Simulation summary

AgZn2InSe4 in P-3m1, #164 by r²SCAN+rVV10 → G-modulus 18 GPa, E-modulus 49 GPa
alpha-BBO (barium metaborate) by HSE06 → calculated energy gap 6.29 eV [experiment: BaB2O4 (β, R3c): band gap = 6.2 eV (single crystal, 298 K, direct)]